Computed values

In2GaAlO6 [R-3], (11-20) surface, 10.5 Å film / SevenNet-0+D3(BJ) (machine-learned potential) / surface energy 1.08 J/m2